DFT results

methyl-terminated amorphous SiO2 with residual OH (2.8 Si-CH3 and 1.4 OH per nm²), a model of SiOCH, tetrakis(dimethylamido)hafnium adsorbed, 1.45 nm² periodic slab model
functional: r2SCAN+rVV10
remark: one patch of a glass that a learned potential made; the slab may have a lower form
adsorption-induced dipole moment per cell, positive if its positive end points away from the surface: 0.34 e Å
zero-point energy correction to the adsorption energy: 0.16 eV
ΔS_ads (harmonic, 250 °C, 1 bar): -275 J/(mol K)